Calculated properties

HISS gives the Si$_{\mathrm{As}}$–V$_{\mathrm{Ga}}$ center in zincblende gallium arsenide (μ$_{tot}$(q = -2) = 0 μB, μ$_{tot}$(q = -3) = 1 μB) (remark: the pair isn't bound at some charges; such values missed their lab check) a photon energy of vertical emission on electron capture at charge -2, if radiative of 0.18 eV, a vertical photoionization energy for electron emission from charge state -3 of 0.56 eV, a vertical optical emission energy, defect to valence band, charge -3 before capture of 1.15 eV and a Franck-Condon photoionization energy for hole release from charge -2 of 1.54 eV.
DD-r2SCAN + one-dimensional multiphonon theory with HSE06 coupling gives the Mo$_{\mathrm{In}}$–H$_{\mathrm{i}}$ center in bixbyite indium(III) oxide in Ia$\bar{3}$ (In site in a shell of 6 O, mean radius 2.19 Å, charge states +3 and +2 with net moments of 1 μB and 2 μB respectively) (remark: a lower electronic state was found; the pair isn't bound at some charges; from an extrapolated curve; such values missed their lab check badly, and real capture can be far faster) a σ$_n$(T = 300 K) for direct multiphonon capture of an electron at a defect of charge +3 of 1.1e-13 cm².
LAK on r2SCAN geometries predicts that an In atom (bonded to 5 O; to 6 O without the defect; 2.10 Å from the defect) at an O vacancy (charge 0; the missing O was bonded to 3 In; nearest metals In at 1.6 Å, In at 1.9 Å, In at 2.1 Å, In at 3.6 Å and In at 3.6 Å) in amorphous In-Zn mixed oxide with a molar In-to-Zn ratio of 5:1 (remark: such values missed their lab check, which had only other elements; a learned potential made the glass) has a ¹¹⁵In quadrupolar coupling constant C_Q of -247 MHz.
PBE0-D3(BJ)//ωB97X-D3(BJ) predicts that the ligand-exchange pathway from InH$_2$Cl + SiH$_4$ to InH$_3$ + SiH$_3$Cl in the gas phase (remark: not checked against measurements) has a ΔH of reaction at 298 K of 38.5 kJ mol⁻¹.
HSE06 on r2SCAN geometries predicts that a Ga atom (bonded to 5 O; 3.23 Å from the defect) at an O vacancy holding one H (charge -1; as H on metal; the missing O was bonded to 1 In and 2 Ga; nearest metals Ga at 1.3 Å, Ga at 1.8 Å, In at 2.4 Å, Ga at 3.1 Å and Ga at 3.6 Å) in amorphous In-Ga oxide (In:Ga = 1:5) (remark: such values missed their lab check; a learned potential made the glass; the structure isn't a minimum in HSE06; it may ionize in a larger cell; metals trap two of the electrons, and in HSE06 such forms are almost never as stable as charge +1) has a ⁷¹Ga QCC (C_Q) of -12.9 MHz.
HISS predicts that Si_C near the SiO$_2$/4H-SiC polar-face interfaces (model 3) (SiC side of interface 1 between Si-face 4H-SiC(0001) and SiO$_2$, depth 0.7 Å, site with bonds to 4 Si) (remark: one site in one model; shallow levels aren't counted) has a stable charge state q at E$_F$ = E$_V$ (4H-SiC) of 2 e and a thermodynamically stable charge state with the Fermi level at the 4H-SiC CBM of 0.00 e.
RPBE//rev-vdW-DF2 gives the decomposition (CH3)2NNH2* → N(CH3)2* + NH2* at 1.9 (EtCp) nm⁻² precoverage on Ir(111) (A = 1.61 nm²) (remark: any barrier to entering the layer is left out) a transition-state energy relative to the gas-phase reactant of 0.32 eV.
r2SCAN predicts that vanadium hopping between interstitial positions in cassiterite (tin dioxide) (path: the lowest for long-range travel along one line, charge +3) (remark: the supercell may bias an open shell's anisotropy; not checked against measurements) has a diffusion barrier at -1.5% volume change under isotropic (hydrostatic) strain of 0.782 eV, a diffusion barrier at +1.5% volume change under isotropic (hydrostatic) strain of 0.685 eV, an E$_m$ at -2% biaxial (001) in-plane strain of 0.833 eV, an E$_m$ at +2% biaxial (001) in-plane strain of 0.638 eV, a diffusion barrier for the most favourable orientation under uniaxial [100] loading, strain -1% of 0.817 eV and a diffusion barrier for the most favourable orientation under uniaxial [100] loading, strain +1% of 0.797 eV.
HSE06 on r2SCAN geometries gives an extra Fe atom in amorphous Al2O3 (charge +2, Fermi level at mid-gap, mean over cells' lowest sites) (remark: not checked against measurements; a learned potential made the glass; the glass settled further in some cells) a solution energy relative to a free Fe atom of -3.70 eV.
ωB97M-V/SMD//B3LYP-D4 with 12 explicit outer waters predicts that aqueous [WF2(OH)4]²⁻ (octahedral, triplet) has a net IAO charge on the outer-sphere waters of -0.63 e.
HSE06 ΔSCF on r2SCAN geometries gives the Ti$_{\mathrm{Si}}$–F$_{\mathrm{i}}$ center in 4H-silicon carbide (4H polytype, charge +1, on the Si site with 4 C at 1.88 to 1.89 Å, atom: Ti with 1 F at 1.86 Å, 4 C at 1.99 to 2.11 Å and 3 Si at 2.55 Å, part of the defect) (remark: such values missed their lab check, which had only other elements) a Ti 2p core-level binding energy shift relative to substitutional Ti on the Si site in charge state 0 of 0.27 eV.
HSE06 gives near-interfacial O_i defect in an a-Al$_2$O$_3$/a-In$_3$GaZn$_2$O$_8$ stack (5.0 Å from interface 2 on the a-Al$_2$O$_3$ side, q = 0: 2 Al + 1 O neighbours, q = -2: 3 Al neighbours, E$_F$ = E$_{VBM}$(a-In$_3$GaZn$_2$O$_8$), O$_2$ molecule as reference) (remark: one site in one model; not checked against measurements) a ΔH$_f$ (q = 0) of 1.06 eV.